{"formula": "greenockite (CdS)", "case": "Pd_{i}", "xc": "r²SCAN+rVV10", "Pd–S nearest-neighbour bond length for charge +2 [angstrom]": 2.67, "Pd–S nearest-neighbour bond length for charge 0 [angstrom]": 2.50}